[MACE-MPA-0 (machine-learned potential)] C4SiSn3 (P-43m): B_0 = 161 GPa
[DFT-PBEsol] GeLi2O3(100) (Cmc2_1), 9.6-Å-thick slab: average nearest-neighbor distance = 1.796 Å, separation of the film's two opposite outermost atomic planes = 7.902 Å, smallest interatomic separation = 1.716 Å